First-principles data

| Crystal | Symmetry | Case | Method | Result |
|---|---|---|---|---|
| chalcopyrite-type zinc tin antimonide (001) surface | - | terminated by half a layer of Sb over ZnSn | r²SCAN+rVV10 | shift of the outer Sb atoms toward the vacuum, relative to the slab midplane 0.12 angstrom |
| Zr2TaC2 (10-1) surface | C2/c | terminated by Zr2TaC2 over Zr2TaC2 | r²SCAN | shift of the outer C atoms toward the vacuum, relative to the slab midplane 0.04 angstrom; shift of the outer Ta atoms toward the vacuum, relative to the slab midplane -0.14 angstrom |
| Ca2BN2F (001) surface | Pnma | terminated by Ca over N | r²SCAN | shift of the outer Ca atoms toward the vacuum, relative to the slab midplane -0.18 angstrom |
| YZrSb (101) surface | I4/mmm | terminated by half a layer of Zr over Y | r²SCAN+rVV10 | shift of the outer Zr atoms toward the vacuum, relative to the slab midplane -0.21 angstrom |
| HgGa4P4Se | R3m | (11-20) surface, ending in HgGa4P4Se over HgGa4P4Se | r²SCAN | shift of the outer Se atoms toward the vacuum, relative to the slab midplane 0.63 angstrom; shift of the outer P atoms toward the vacuum, relative to the slab midplane 0.13 angstrom; shift of the outer Hg atoms toward the vacuum, relative to the slab midplane -0.02 angstrom |
| La2PdAs2 (10-12) surface | P63/mmc | terminated by La over half a layer of Pd and As | r²SCAN+rVV10 | shift of the outer La atoms toward the vacuum, relative to the slab midplane -0.17 angstrom |
| Mn2Si(P2O7)2 (001) surface | C2/c | terminated by O over O and P | r²SCAN+U | shift of the outer O atoms toward the vacuum, relative to the slab midplane -0.08 angstrom |
| scheelite hafnium germanate (001) surface | - | terminated by 2 O over HfGe | r²SCAN | shift of the outer O atoms toward the vacuum, relative to the slab midplane 0.02 angstrom |